Crystal & Space group & Case & Theory & Volume [Å³/atom] \\
\hline
orthorhombic Co2 Fe5 Ni1 Pd2 & Amm2, no. 38 & [100] axis strained uniaxially by -1% & MACE-MPA-0 (machine-learned potential) & 13 \\